crystal	case	functional	remark	result
vacuum-separated HfO2 (011) slab containing 8 cation planes and constructed from the non-centrosymmetric orthorhombic structure (space group Pca2_1)	polar axis along c, 1 H2O adsorbed on each surface per 37 Å² cell	r2SCAN+rVV10	this method missed its lab check; includes the effect of the field from its faces' net charge; rough, as the bare film leaves this phase	ΔE per adsorbed H2O with respect to the clean film (negative when adsorption is favored) -1.295 eV
vacuum-separated ZrO2 (011) slab containing 12 cation planes and constructed from the non-centrosymmetric orthorhombic structure (space group Pca2_1)	polarization along c, per 38 Å² cell: 3 H2O on each side, 1 H⁺ removed from the positive side and added to the negative side	r2SCAN+rVV10	not checked against measurements; rough, as the bare film leaves this phase	ΔE per cell for H2O uptake by the bare film (ΔE < 0 is favorable) -8.229 eV
vacuum-separated Hf0.5Zr0.5O2 (011) slab containing 8 cation planes and constructed from the non-centrosymmetric orthorhombic structure (space group Pca2_1)	polar axis along c, alternating Hf and Zr planes, 3 HCl adsorbed per 37 Å² surface cell on each side	one-shot HSE06 on r2SCAN+rVV10 orbitals and geometries	not checked against measurements; includes the effect of the field from its faces' net charge; it may have no barrier to the lower form; rough, as the bare film leaves this phase; only metastable	ΔE per adsorbed HCl with respect to the clean film (negative when adsorption is favored) -0.861 eV